With r2SCAN meta-GGA, we obtain for low-temperature 4H-strontium manganese trioxide a net magnetic moment μ of 0.00 μ_B/atom.
Calculations on trigonal IrPtCo2Cu2 (P3m1, #156) (+1.5% [0001] uniaxial strain) with r2SCAN meta-GGA yield a net magnetic moment μ of 0.77 μ_B/atom.
Calculations on trigonal CoPt3Cu2 (P3m1, #156) ((11-20) plane strained biaxially by -3%) with DFT (PBEsol) yield a net magnetic moment μ of 0.37 μ_B/atom.
Calculations on orthorhombic Eu3Co7Ni2Ga6 (Amm2, #38) with PBE+U yield a net magnetic moment μ of 0.89 μ_B/atom.
Calculations on orthorhombic chromium(III) tantalate (Pmn21, #31) (AFM stacking of FM (001) layers) with DFT (PBEsol) yield a net magnetic moment μ of 0.00 μ_B/atom.
With RPBE, we obtain for γ′-Fe4C (-1.5% [111] uniaxial strain) a net magnetic moment μ of 1.64 μ_B/atom.
With PBE+D3(BJ), we obtain for rhombohedral TiPTe3 (R-3, #148) a net magnetic moment μ of 0.19 μ_B/atom.
With SCAN, we obtain for rhombohedral V3MoO6 (R3, #146) a net magnetic moment μ of 0.61 μ_B/atom.